Calculated properties

r2SCAN+U predicts that Mn$_{2}$Fe$_{2}$O$_{5}$ [Cmcm] has a heat of formation of -1.80 eV/atom.

r²SCAN predicts that LiCaLaP$_{2}$ [Cmc2$_{1}$] has a heat of formation of -1.38 eV/atom.